Simulation summary

formula; symmetry; system; method; remark; total magnetic moment per atom [μB/atom]
RhO2F6; P-1; pressurized to 8 GPa; r²SCAN+D3(BJ); -; 0.11
MnMo4; R-3m; -; HSE06; not the ground state; 0.76
MgV2F6; C2/m; -; PBEsol+SOC; not the ground state; 0.67
VWS3Se; P3m1; -; v2-sregTM; -; 0.15
DyV2O6; P-31m; -; PBEsol; -; 0.44
CoNiAgIr; Pmm2; [010] axis strained uniaxially by +0.5%; vdW-DF-cx; -; 0.67
Ba2FeO3; Immm; -; HISS; doubtful: it relaxed to a cell whose proportions differ from the given one's by over 8%; 0.67
Rb2RuBr6; Fm-3m; -; LAK; -; 0.22
Fe2As2O7; C2/m; in the Fe2P2O7 lattice; HSE06; -; 0.73
Mn2OsSi; Pmmm; -; PBEsol; doubtful; 0.50
W3Mn; Cmmm; -; r2SCAN; -; 0.57
CoAl4; R-3m; -; optPBE-vdW; -; 0.11
ErPtSb; F-43m; -; rVV10+U; -; 1.00
MnGe4SSe4; R3m; -; WC; not the ground state; 0.50
NbRu3Co2; P-6m2; -; r²SCAN+rVV10; -; 0.65
RuCo2Ag; P3m1; -; LDA; -; 0.76
Ca2VO3; Immm; -; r²SCAN+D3(BJ); -; 0.00
Mn2Ge; P63/mmc; -1% biaxial strain parallel to (0001); LDA; -; 1.64
Re2CoZn; P4mm; -; LDA; -; 0.18
CrGa2S4; P-3m1; -0.75% biaxial strain parallel to (0001); r²SCAN+rVV10; -; 0.55
EuSn2; P-3m1; -; HSE06; doubtful: it relaxed to a cell whose proportions differ from the given one's by over 8%; 2.34
FrMnCl3; P63/mmc; -; MGGAC; not the ground state; 1.00
CrMo2Pt6Zn3; Cmmm; -; vdW-DF; not the ground state; 0.27
chi-WCo3; -; -3% biaxial strain parallel to (10-10); r2SCAN; -; 0.32